Simulation summary

| Compound | Symmetry | experiment | Functional | Remark | Formation energy per atom [eV per atom] |
|---|---|---|---|---|---|
| K2CuCl4 | #123 | K2CuCl4 (phase not stated): formation enthalpy = -1104 kJ/mol (single crystal, 298.15 K) | WC | not the ground state; doubtful: it includes the strain energy of another functional's geometry | -1.4 |